Calculated properties

r²SCAN gives PdSO₄ in C2/c (remark: doubtful: it relaxed to a cell whose proportions differ from the given one's by over 8%) an enthalpy of formation of -1.07 eV/atom.

GGA-PBEsol predicts that CsMg2Hg2As3 in Pmmm has an enthalpy of formation of -0.38 eV/atom.

SevenNet-l3i5 (machine-learned potential) predicts that Sr₂ScSbO₆ in C2/m has an enthalpy of formation of -2.70 eV/atom.

MACE-MPA-0 (machine-learned potential) gives CoNi3Pd2 in P3m1 an enthalpy of formation of 0.06 eV/atom.

GGA-PBEsol gives RhSc₃S₆ in R3̄ an enthalpy of formation of -1.56 eV/atom.

HSE predicts that MgCd₂ZnS₄ in P4̄2m (remark: doubtful: it includes the strain energy of another functional's geometry) has an enthalpy of formation of -0.98 eV/atom.

HSE predicts that WCo₃AlCu in I4/mmm (remark: doubtful: it relaxed to a cell whose proportions differ from the given one's by over 8%) has an enthalpy of formation of -0.10 eV/atom.

BEEF-vdW predicts that MoAs₂ in P6̄m2 has an enthalpy of formation of -0.13 eV/atom.

r2SCAN+D4 predicts that K₃Li₃P₂ in R3̄m has an enthalpy of formation of -0.54 eV/atom.

r2SCAN+rVV10 gives ZrTi₃Pb₂O₄ in Amm2 an enthalpy of formation of -2.13 eV/atom.

GGA-PBEsol gives Cs₂Na₂PoTe in Imma an enthalpy of formation of -0.96 eV/atom.

MACE-MPA-0 (machine-learned potential) predicts that MgGeN2 in I-42d has an enthalpy of formation of -0.62 eV/atom.